Computed values

compound; case; method; remark; decadic logarithm of the unimolecular rate constant (s⁻¹) for reaction of the adsorbed complex at 100 °C; decadic logarithm of the unimolecular rate constant (s⁻¹) for reaction of the adsorbed complex at 200 °C; decadic logarithm of the unimolecular rate constant (s⁻¹) for reaction of the adsorbed complex at 300 °C; decadic logarithm of the unimolecular rate constant (s⁻¹) for reaction of the adsorbed complex at 400 °C
α-cristobalite SiO2(101) surface with 4.9 single silanol groups/nm²; "reaction Zn-O-H* + Zr(NMe2)4 → Zn-O-Zr(NMe2)3* + HNMe2 (next cycle's ligand exchange; following O-H* + ZnMe2 → O-ZnMe* + CH4 and then O-ZnMe* + H2O → O-Zn(OH)* + CH4; the grafted Zn is bonded to one O and one OH of the surface), computational cell spanning 1.63 nm^2"; transition-state theory on rev-vdW-DF2//r²SCAN+rVV10; "r2SCAN+rVV10 missed its lab check on barriers; a barrierless path may exist; the products lie above the transition state"; 10.8; 11.2; 11.5; 11.7